First-principles data

sodium beryllium antimonide (NaBeSb) in P6<sub>3</sub>/mmc by r2SCAN+rVV10 → static permittivity 12.4